We ran transition-state theory on rev-vdW-DF2//r2SCAN+rVV10 (no better than guessing on published processes) on the initial uptake of bis(tert-butylimido)bis(dimethylamido)molybdenum after the inhibitor butanal (100 Pa; a layer with a one-molecule gap in each cell wherever it stays) on bare W(110) versus amorphous Si3N4 with 4.3 NH2 and 4.3 NH per nm² (precursor at 10 Pa) (remark: this method missed its lab check on sticking probabilities; first steps on ideal surfaces, not a film's selectivity; one patch of a glass that a learned potential made; the slab has a lower form; this approach missed its lab check on selectivity; uptake on W(110) is rough) and found that its log10[uptake rate on W(110) / uptake rate on Si3N4] at 150 °C is -16.7 and its log10[uptake rate on W(110) / uptake rate on Si3N4] at 250 °C is -14.1.